Within r2SCAN+rVV10, Al_4/ML-MoSe2 (ML = monolayer) (lowest-energy flat-lying configuration) is found to have a r_min(Al-Al) within the cluster of 2.61 Å, a nearest-neighbor distance to a surface Se atom of 2.59 Å, a cluster net charge from Bader analysis of 1.15 e, a Σm_Hirshfeld over the cluster atoms (spin only) of 0.0 μB and an E_adh (vs. isolated cluster at its as-adsorbed geometry, positive if bound) of 2.12 eV.